Simulation summary

HfSc2Mg [R-3m] by DFT (r2SCAN) → volume per atom 23.7 Å3/atom
In2Ti6N(10-10) slab [P-3m1], 20.4 Å thin film by hybrid DFT (HSE06) → average DOS within approximately ±0.2 eV of the Fermi level 0.783 states/eV per atom
Cd2ZnS2Te [Cm] by DFT-LDA → calculated energy band gap 0.29 eV
Fe2Co2Al [R-3m] by DFT (r2SCAN) → average DOS within approximately ±0.2 eV of the Fermi level 0.430 states/eV per atom, spin polarisation in the vicinity of the Fermi level -27.36 %, largest on-site spin moment 2.794 μB
BaBF5(100) slab [Pmn21], 9.9 Å thin film by PBEsol+D3 → ionization energy 7.79 eV
YAM (yttrium aluminium monoclinic), neutral O vacancy (V_O) (site 4 of 9), 60-atom host supercell by CAM-B3LYP → calculated maximum bandgap in the neighbourhood of the Fermi energy 6.061 eV, calculated E_LUMO − E_HOMO 6.061 eV
K2HOCl(010) slab [P21/m], 8.3 Å thin film by DFT (PBEsol) → ionization energy 4.76 eV
Cs2Ge3Te5 [C2/m] by SCAN+rVV10 (remark: doubtful: it includes the strain energy of another functional's geometry) → E_form -0.45 eV per atom